Crystal  Space group  System  Method  Remark  Substitution energy [eV]
rutile GeO2  -  Rh replacing Ge (Rh_Ge), 1 in every 8 substituted  r2SCAN+D3(BJ)-ATM  -  3.2
Co2Al5  P63/mmc, No. 194  Ag replacing Co (Ag_Co) (12-fold site), 1 in every 8 substituted  SevenNet-0 (machine-learned potential)  -  1.6
Ca8Bi5S  I-4, No. 82  Pb replacing Bi (Pb_Bi) (site 1 of 2), 1 in every 10 substituted  r2SCAN meta-GGA  -  1.2
TiOBr  Pmmn, No. 59  Se replacing Br (Se_Br), 1 in every 8 substituted  r2SCAN meta-GGA  doubtful: it includes the strain energy of another functional's geometry  0.6
Pt4Ag5  I4/mmm, No. 139  Cu replacing Pt (Cu_Pt), 1 in every 12 substituted  r2SCAN meta-GGA  doubtful  -0.2
CoGa2  P21/m, No. 11  Cd replacing Ga (Cd_Ga) (11-fold site), 1 in every 24 substituted  HSE06 hybrid DFT  -  1.0
SnHgS2  P3m1, No. 156  As replacing S (As_S) (site 1 of 2), 1 in every 18 substituted  DFT (PBEsol)  -  1.4
Sc2Cu2Zn3  C2/m  Cd substituting for Zn (12-fold site), 1 in 12  GAM  doubtful: it includes the strain energy of another functional's geometry  0.4
Cs2MnSnTe4  P-1, No. 2  Cu replacing Mn (Cu_Mn), 1 in every 4 substituted  r2SCAN meta-GGA  -  1.7
Cs3CdBr5  I4/mcm, No. 140  Zn replacing Cd (Zn_Cd), 1 in every 4 substituted  MACE-MPA-0 (machine-learned potential)  -  -0.2
Y6PdCu5  Cmmm  Pt substituting for Cu (site 2 of 3), 1 in 15  DFT-LDA  doubtful: it includes the strain energy of another functional's geometry  -2.2
Cu6Zn3Sn3S8Se4  Cm  Cd substituting for Zn (site 1 of 3), 1 in 6  HSE06 hybrid DFT  -  0.4
YbCuSb  P63/mmc  Zn substituting for Cu, 1 in 8  MACE-MPA-0 (machine-learned potential)  -  0.2
In7GaSe4S4  P3m1, No. 156  Sb replacing S (Sb_S) (site 2 of 4), 1 in every 12 substituted  rVV10  -  2.1
Pd7AlGe2  I4/mmm, No. 139  As replacing Ge (As_Ge), 1 in every 6 substituted  PET-OMat-S (machine-learned potential)  -  0.2
LiBa2RuO6  Fm-3m, No. 225  Sr replacing Ba (Sr_Ba), 1 in every 8 substituted  MS0  doubtful: it includes the strain energy of another functional's geometry  0.2